transition-state theory on optB88-vdW//r2SCAN+rVV10 gives the reaction HfCp(NMe2)3 → Hf(C5H5)(NMe2)2* + NMe2* (HfCp(NMe2)3 = (cyclopentadienyl)tris(dimethylamido)hafnium) at a full inhibitor layer of 2,2,6,6-tetramethyl-3,5-heptanedione (enol) (bound by Hthd → C11H19O2* + ½ H2; 1.9 per nm²) on bare Ru(0001) (1.57 nm² cell, gas at 10 Pa) (remark: not checked against measurements; from a constrained structure, not a true saddle; the final products' energy is unknown; the inhibitors move aside, over an unknown barrier; with estimated vibrations) a log10(net TOF / s⁻¹) at 150 °C, without competing reactions of -46.6, a log10(net TOF / s⁻¹) at 250 °C, without competing reactions of -39.0 and a log10(net TOF / s⁻¹) at 350 °C, without competing reactions of -33.8.
transition-state theory on ωB97M-V//r2SCAN+rVV10 predicts that the reaction MeSH → SMe* + H* (by S-H scission, opening one of the surface's Si-N bonds; MeSH = methanethiol) on amorphous Si3N4 surface with 4.3 NH2 nm⁻² and 4.3 NH nm⁻² (1.16 nm² periodic slab, gas held at 10 Pa) (remark: r2SCAN+rVV10 missed its lab check on sticking probabilities; its edge-sharing tetrahedra may be unusually reactive; one patch of a glass that a learned potential made; the product can fall back, so it assumes a further step that takes 1 s; the slab has a lower form; with estimated vibrations) has a log10(net TOF / s⁻¹) at 150 °C, without competing reactions of -7.2, a log10(net TOF / s⁻¹) at 250 °C, without competing reactions of -8.1, a log10(net TOF / s⁻¹) at 350 °C, without competing reactions of -8.8 and a log10(net TOF / s⁻¹) at 450 °C, without competing reactions of -9.2.
transition-state theory on optB88-vdW//r2SCAN+rVV10 predicts that the reaction O-H* + SiMe2(nBu)(NMe2) → O-SiMe2(nBu)* + HNMe2 (SiMe2(nBu)(NMe2) = butyl(dimethylamino)dimethylsilane) on amorphous SiO2 with 4.1 OH per 100 Å² of surface (1.45 nm² periodic slab, gas held at 10 Pa) (remark: r2SCAN+rVV10 missed its lab check on sticking probabilities; one patch of a glass that a learned potential made; the slab has a lower form; with estimated vibrations) has a log10(net TOF / s⁻¹) at 150 °C, without competing reactions of 3.3, a log10(net TOF / s⁻¹) at 250 °C, without competing reactions of 3.2, a log10(net TOF / s⁻¹) at 350 °C, without competing reactions of 2.1 and a log10(net TOF / s⁻¹) at 450 °C, without competing reactions of 1.3.
transition-state theory on rev-vdW-DF2//r2SCAN+rVV10 predicts that the reaction O-H* + MoO2Cl2 → O-MoO2Cl* + HCl at a full inhibitor layer of butyl(dimethylamino)dimethylsilane (bound by SiMe2(nBu)(NMe2) + H* → SiC6H15* + C2H7N; 2.7 per nm²), less one molecule per cell, on amorphous Al2O3 with 7.2 OH per 100 Å² of surface (1.11 nm² periodic slab, gas held at 10 Pa) (remark: not checked against measurements; one patch of a glass that a learned potential made; the reference layer relaxed to a lower form; the slab has a lower form; with estimated vibrations) has a log10(net TOF / s⁻¹) at 250 °C, without competing reactions of -2.0, a log10(net TOF / s⁻¹) at 400 °C, without competing reactions of -1.8 and a log10(net TOF / s⁻¹) at 550 °C, without competing reactions of -1.7.